With r²SCAN, we obtain for Ti2Cu (I4/mcm) a largest local moment of 0.57 μB, a magnetic polarization J of 0.00 T, a magnitude of the spin polarisation P at the Fermi energy of 0.0 % and a lowest energy among non-FM spin configurations, referenced to FM of -17 meV per magnetic atom.
With r²SCAN, we obtain for ThAl (Cmcm) (remark: the magnetic order is undecided) a largest local moment of 0.16 μB, a magnetic polarization J of 0.10 T, a magnitude of the spin polarisation P at the Fermi energy of 22 % and a lowest energy among non-FM spin configurations, referenced to FM of 9 meV per magnetic atom.
With PBE+U, we obtain for Li2CoF4 (C2/m) a largest local moment of 2.62 μB, a magnetic polarization J of 0.00 T and a lowest energy among non-FM spin configurations, referenced to FM of -1 meV per magnetic atom.
Calculations on PaVB2 (Pnma) with r²SCAN yield a largest local moment of 0.63 μB, a magnetic polarization J of 0.00 T, a magnitude of the spin polarisation P at the Fermi energy of 0.0 % and a lowest energy among non-FM spin configurations, referenced to FM of -6 meV per magnetic atom.